bare Ru(0001), reaction Ru(EtCp)(dmpd) → C14H19Ru* + H* (by C-H scission; Ru(EtCp)(dmpd) = (2,4-dimethylpentadienyl)(ethylcyclopentadienyl)ruthenium) at a full inhibitor layer of (dimethylamino)trimethylsilane (bound by SiMe3(NMe2) → SiC5H14N* + ½ H2; 1.9 per nm²), less one molecule per cell,, 1.57 nm² cell
functional: r2SCAN+rVV10
remark: an unconfirmed saddle
Bader charge of the reacting Ru atom at the transition state: 0.06 e
Bader charge of the reacting C atom at the transition state: -0.29 e
Bader charge of the reacting H atom at the transition state: -0.01 e